## In substituting for Si near the a-SiO2/a-InGaZnO4 interface, site in the amorphous SiO2 film, 2.1 Å off interface 1, CN = 4 (O)
HSE06 results
remark: one site in one model; a metastable level; includes a wider rearrangement of the stack; this method missed its lab check
ε(0/-1) − E_VBM, a-InGaZnO4: 1.31 eV
(0/-1) charge transition level below the CBM of amorphous InGaZnO4: 1.32 eV
ε(0/-1) − E_VBM, a-SiO2: 1.83 eV
(0/-1) charge transition level below the CBM of amorphous SiO2: 5.64 eV